Computed values

Within PBEsol on HSE06 geometries, C on N's site next to P on Si's site in β-Si3N4 (space group P63/m) (charge +1, spin 1/2, on the N site with 3 Si at a mean 1.73 Å, about Cs symmetry, nucleus: C with 1 P at 1.74 Å and 2 Si at 1.84 to 1.85 Å, part of the defect and with the most spin) is found to have a ¹³C isotropic hyperfine parameter a_iso of 48.3 MHz, a dipolar ¹³C hyperfine coupling constant T (A∥ = a_iso + 2T) of 56.7 MHz and an atomic spin population (Voronoi partitioning) of 0.610 electrons.